First-principles data

Ca3Sn (space group P63/mmc, No. 194), (0001) facet, slab thickness = 11.1 Å; r²SCAN+SOC; vacuum work function 3.09 eV